formula	symmetry	case	method	computed energy gap [eV]
HNiOF	R3m	parallel magnetic moments	DFT (PBEsol)	1.05
aluminum niobate	Cmcm	same cell size and shape as AlVO4	BLYP	3.44